First-principles data

| Crystal | System | Method | Remark | Result |
|---|---|---|---|---|
| interstitial O in amorphous In-Ga-Zn oxide (In:Ga:Zn = 1:1:2) | at a site where it rests at charge 0 as a peroxide ion, with O bonded to Ga at 1.96 Å, Zn at 2.06 Å, and O bonded to Ga at 1.88 Å, Zn at 1.93 Å, Fermi level at the conduction band minimum, against ½O2 | r2SCAN meta-GGA | a learned potential made the glass; not checked against measurements, and a related check on crystals missed; a single hole may be bound too weakly; one site in one model | E_form, charge state -1 -0.66 eV |
| fcc Rh(111)/hcp Re(0001)/fcc Rh(111) junction with 4 atomic layers of Re | stacked bottom to top, max. strain 1.7%, parallel close-packed directions, aligned electrodes | r2SCAN meta-GGA | an idealized interface; a lower structure may exist | Rh–Re interlayer distance (Rh underneath) 2.14 Å; min. interfacial d(Rh-Re) (bottom Rh to Re layer) 2.65 Å |